Simulation summary

Q: What does r²SCAN+D3(BJ)-ATM give for HfZrVTe2Se4 (P1)?
A: The calculated band gap is 0.00 eV.

Q: What does HSE06 hybrid DFT give for Rb2PdPtO4 (Amm2, #38)?
A: The calculated band gap is 0.00 eV.